{"compound": "monoclinic CoSb₂", "system": "DFT-r2SCAN optimised structure, b0 < a0 < c0", "method": "r2SCAN+SOC + Boltzmann transport with a constant mean free path", "remark": "not checked against measurements; its Fermi surface is small, so slight doping could change this greatly", "transverse orbital magnetoresistance Δρ/ρ (averaged over three axes, with field times mean free path at 100 T nm) [%]": 3.0, "transverse orbital magnetoresistance Δρ/ρ (averaged over three axes, with field times mean free path at 1000 T nm) [%]": 140, "longitudinal orbital magnetoresistance Δρ/ρ (averaged over three axes, with field times mean free path at 100 T nm) [%]": 0.89, "longitudinal orbital magnetoresistance Δρ/ρ (averaged over three axes, with field times mean free path at 1000 T nm) [%]": 17}
{"compound": "CaAuSn", "space_group": "Imm2", "system": "r2SCAN structure, axes a < b < c", "method": "PBEsol + Boltzmann transport with a constant mean free path", "remark": "not checked against measurements", "transverse orbital magnetoresistance Δρ/ρ (averaged over three axes, with field times mean free path at 100 T nm) [%]": 1.2, "transverse orbital magnetoresistance Δρ/ρ (averaged over three axes, with field times mean free path at 1000 T nm) [%]": 31, "longitudinal orbital magnetoresistance Δρ/ρ (averaged over three axes, with field times mean free path at 100 T nm) [%]": 0.39, "longitudinal orbital magnetoresistance Δρ/ρ (averaged over three axes, with field times mean free path at 1000 T nm) [%]": 6.5}